Calculated properties

Formula	Symmetry	Method	Remark	Result
CaLaFeWO6	P1	DFT-HSE06	-	sizes of the largest moments within atomic spheres (Fe) 3.42 μB; sizes of the largest moments within atomic spheres (W) 0.39 μB
ordered Ba0.5Ca0.5CrO4	P-3m1	DFT-r2SCAN	-	hole mass (in the ab plane) 1.8 m_e
MgUB2O7	Pbcm	r²SCAN+SOC	-	valence spin splitting 0.00 meV; valence spin splitting coefficient α 0.00 eV Å; conduction spin splitting 0.00 meV; conduction spin splitting coefficient α 0.00 eV Å
Sc5Pt3	P63/mcm	DFT-r2SCAN	-	colour CIELAB (L*) 78; colour CIELAB (a*) 4; colour CIELAB (b*) 12; colour CIELAB (C*) 12
LaCu2InO4	P-3m1	DFT-HSE06	-	calculated least direct gap 2.35 eV; calculated band gap with spin-orbit coupling 1.58 eV
Ca4Cu3Am2O8Cl4	I4/mmm	r²SCAN+U+rVV10	-	electrons per atom (filled shells, Cu 3d) 9.3; band centre from the Fermi level (filled shells, Cu 3d) -4.83 eV; electrons per atom (filled shells, Am 6d) 1.2; band centre from the Fermi level (filled shells, Am 6d) -4.61 eV; electrons per atom (filled shells, Am 5f) 6.2; band centre from the Fermi level (filled shells, Am 5f) -0.87 eV
ordered HfAs0.25P0.75	R-3m	DFT-r2SCAN	-	bulk modulus 145 GPa
CaCoNi2Ga4	R-3m	DFT-r2SCAN	metallic, and in good metals electrons carry most of the heat	bulk over shear modulus 1.74; longitudinal sound speed 4.92 km/s; transverse sound speed 2.80 km/s; mean sound speed 3.11 km/s; Debye temperature 371 K; minimum lattice thermal conductivity 0.94 W/(m K)
YMg11Au	C2/m	DFT-r2SCAN	-	shear modulus 32.9 GPa; Young's modulus 80.1 GPa; Poisson ratio 0.22; density 3.16 g/cm³; hydrostatic bulk modulus 47.2 GPa; universal anisotropy index 0.19
OsClF3	P-1	DFT-HSE06	-	sizes of the largest moments within atomic spheres (Os) 0.80 μB; sizes of the largest moments within atomic spheres (Cl) 0.13 μB; sizes of the largest moments within atomic spheres (F) 0.12 μB
K2NaZnF6	Fm-3m	DFT-r2SCAN	-	site moments (Zn) 0.28 μB; site moments (F) 0.12 μB
Al11O15N	P1	GW (G0W0@r²SCAN)	-	calculated band gap 7.4 eV